Calculated properties

Q: What does DFT-LDA give for t-phase Hf0.5Zr0.5O2 (P42/nmc) with 12.5% Er (cation-site basis) and 3.12% compensating O vacancies (O-site basis) (relaxed lattice parameters and positions (zero stress), one Hf14Zr14Er4O62 SQS, no configurational averaging) (remark: not checked against measurements)?
A: The direction-averaged optical permittivity is 5.25.

Q: What does r²SCAN+rVV10 give for HfO2 with the monoclinic P21/c structure, Pr acceptors on 6.25% of the cation sublattice, O-site vacancies (1.56%) providing charge compensation (relaxed lattice parameters and positions (zero stress), one Hf30Pr2O63 SQS, no configurational averaging) (remark: not checked against measurements)?
A: The direction-averaged optical permittivity is 4.57.

Task: estimate the HSE06 hybrid DFT result for Ce-doped t-ZrO2 (P42/nmc, 12.5% cation substitution, dopants clustered on adjacent sites) (Zr28Ce4O64 cell at its equilibrium lattice parameters) (remark: not checked against measurements).
Answer: direction-averaged optical permittivity 4.86

Q: What does DFT-LDA give for polar orthorhombic (Pca21) ZrO2 with Si on 6.25% of the cation sites (stress-free, one quasi-random Zr30Si2O64 cell) (remark: not checked against measurements)?
A: The direction-averaged optical permittivity is 5.36.

Task: estimate the DFT-LDA result for tetragonal (P42/nmc) HfO2 with Nd on 12.5% of the cation sites and compensating vacancies on 3.12% of the O sites (stress-free, one quasi-random Hf28Nd4O62 cell) (remark: not checked against measurements; the cell is held, and may deform if free).
Answer: direction-averaged optical permittivity 5.12

Q: What does DFT-LDA give for monoclinic (P21/c) HfO2 with Al on 12.5% of the cation sites and compensating vacancies on 3.12% of the O sites, with the dopants filling adjacent cation planes in turn, normal to the polar phase's a axis (Hf28Al4O62 cell at its equilibrium lattice parameters) (remark: not checked against measurements)?
A: The direction-averaged optical permittivity is 4.77.

Q: What does r2SCAN meta-GGA give for gallium-doped HfO2 in the polar Pca2_1 phase, Ga on 18.8% of cation sites with compensating V_O on 4.69% of O sites (relaxed lattice parameters and positions (zero stress), one Hf26Ga6O61 SQS, no configurational averaging) (remark: not checked against measurements)?
A: The direction-averaged optical permittivity is 4.53.

Task: estimate the DFT-LDA result for tetragonal (P42/nmc) Hf0.5Zr0.5O2 with Gd on 12.5% of the cation sites, Ce on 6.25% of the cation sites and compensating vacancies on 3.12% of the O sites (stress-free, one quasi-random Hf13Zr13Gd4Ce2O62 cell) (remark: not checked against measurements; the tetragonal cell is distorted, and is tetragonal only on average; nearer to cubic than to tetragonal).
Answer: direction-averaged optical permittivity 5.42

Q: What does HSE06 hybrid DFT give for ytterbium-doped ZrO2 in the polar Pca2_1 phase, Yb on 6.25% of cation sites with compensating V_O on 1.56% of O sites (relaxed lattice parameters and positions (zero stress), one Zr30Yb2O63 SQS, no configurational averaging) (remark: not checked against measurements)?
A: The direction-averaged optical permittivity is 4.61.

Q: What does HSE06 hybrid DFT give for ZrO2:La,Y (P21/c monoclinic), La on 6.25% and Y on 6.25% of cation sites, compensating vacancies on 3.12% of O sites (relaxed lattice parameters and positions (zero stress), one Zr28La2Y2O62 SQS, no configurational averaging) (remark: not checked against measurements)?
A: The direction-averaged optical permittivity is 4.40.

Q: What does r2SCAN meta-GGA give for t-phase ZrO2 (P42/nmc) with 3.12% Mg (cation-site basis) and 1.56% compensating O vacancies (O-site basis) (in-plane cell vectors of the polar phase's (111) plane scaled by -1% biaxial strain, own orientation of lowest energy, one special quasi-random Zr31MgO63 cell) (remark: not checked against measurements)?
A: The direction-averaged optical permittivity is 5.00.

Q: What does DFT-LDA give for polar orthorhombic (Pca21) Hf0.5Zr0.5O2 with Se on 3.12% of the anion sites (stress-free, one quasi-random Hf16Zr16O62Se2 cell) (remark: not checked against measurements)?
A: The direction-averaged optical permittivity is 5.71.

Task: estimate the HSE06 hybrid DFT result for HfO2:Ba,Nb (3.12 and 6.25 cat%, respectively) in the monoclinic P21/c phase (relaxed lattice parameters and positions (zero stress), one Hf29Nb2BaO64 SQS, no configurational averaging) (remark: not checked against measurements).
Answer: direction-averaged optical permittivity 4.36

Task: estimate the DFT-LDA result for ZrO2:Gd,Ga (P21/c monoclinic), Gd on 6.25% and Ga on 6.25% of cation sites, compensating vacancies on 3.12% of O sites (relaxed lattice parameters and positions (zero stress), one Zr28Gd2Ga2O62 SQS, no configurational averaging) (remark: not checked against measurements).
Answer: direction-averaged optical permittivity 5.14

Q: What does DFT-LDA give for tetragonal (P42/nmc) ZrO2 with Zn on 3.12% of the cation sites and W on 3.12% of the cation sites (stress-free, one quasi-random Zr30ZnWO64 cell) (remark: not checked against measurements)?
A: The direction-averaged optical permittivity is 5.62.

Q: What does DFT (PBEsol) give for HfO2:La,Y (P21/c monoclinic), La on 6.25% and Y on 6.25% of cation sites, compensating vacancies on 3.12% of O sites (relaxed lattice parameters and positions (zero stress), one Hf28La2Y2O62 SQS, no configurational averaging) (remark: not checked against measurements)?
A: The direction-averaged optical permittivity is 4.88.